DFT results

Crystal & Case & Theory & Result \\
\hline
prereaction complex for the insertion MoI$_4$(g) + SiH$_2$(g) → Mo(SiH$_2$I)I$_3$(g) & S = 1 & ωB97X-D3(BJ) & d(Mo–I) for the bond broken by the reaction 2.62 Å; bond order (Mayer) of the Mo–I bond broken on going from reactants to products 0.90; Mo-Si internuclear distance for the bond formed in going from reactants to products 3.08 Å; Mayer bond order of the new Mo–Si bond made by the reaction 0.28; Si-I internuclear distance for the bond formed in going from reactants to products 2.63 Å; Mayer bond order of the new Si–I bond made by the reaction 0.70 \\
gas-phase silylation reaction MoO$_2$I$_2$ + Si$_2$Cl$_6$ → MoO$_2$(SiCl$_3$)I + SiCl$_3$I & - & ωB97X-D3(BJ) & distance between the Mo and I atoms of the reacting bond in the first reactant 2.57 Å; Mayer bond order in reactant 1 of the Mo–I bond involved in the reaction 1.12; Hirshfeld partial charge on the Mo atom of the first reactant 0.75 e; reacting Si–Si bond distance in reactant 2 2.31 Å; Mayer bond order of the reacting Si–Si bond in the second reactant 0.90; Hirshfeld charge of the reacting Si atom in the second reactant 0.24 e \\
MoI$_4$ + SiF$_2$ → Mo(SiF$_2$I)I$_3$ (insertion, gas phase) & - & ωB97X-D3(BJ) & distance between the Mo and I atoms of the reacting bond in the first reactant 2.53 Å; Mayer bond order in reactant 1 of the Mo–I bond involved in the reaction 1.28; Hirshfeld partial charge on the Mo atom of the first reactant 0.34 e \\